Computed values

## Hf₃Ru₃Ge₂P [P-62m]
r²SCAN results
ρ_calc: 11.89 g/cm³
decomposition energy ΔEd (compound minus competing phases): 22 meV per atom
cohesive energy: 6.36 eV per atom
density of states at the Fermi energy: 0.47 per eV per atom

## LiAlSCl₂ [Cc]
r²SCAN results
ρ_calc: 1.94 g/cm³
cohesive energy: 3.85 eV per atom

## NaSiH₃ (sodium silanide) [R3m]
r²SCAN results
ρ_calc: 1.24 g/cm³
decomposition energy ΔEd (compound minus competing phases): 65 meV per atom
cohesive energy: 2.60 eV per atom

## CrVO2 [R-3m]
r²SCAN results
ρ_calc: 4.89 g/cm³
decomposition energy ΔEd (compound minus competing phases): 138 meV per atom
cohesive energy: 5.49 eV per atom
density of states at the Fermi energy: 0.20 per eV per atom

## NaLaVO4 [P4/nmm]
r2SCAN+U results
ρ_calc: 4.86 g/cm³
decomposition energy ΔEd (compound minus competing phases): 109 meV per atom

## KNi₂Se₂ [I4/mmm]
r2SCAN+rVV10 results
ρ_calc: 5.30 g/cm³
cohesive energy: 3.86 eV per atom
density of states at the Fermi energy: 0.513 per eV per atom

## ordered GaSb₀.₂₅As₀.₇₅ [P-43m]
GGA-PBE results
ρ_calc: 5.14 g/cm³
decomposition energy ΔEd (compound minus competing phases): 24 meV per atom
cohesive energy: 3.04 eV per atom
density of states at the Fermi energy: 0.002 per eV per atom

## RbHfF5 [P4/mmm]
r²SCAN results
ρ_calc: 4.29 g/cm³
decomposition energy ΔEd (compound minus competing phases): 70 meV per atom
cohesive energy: 5.43 eV per atom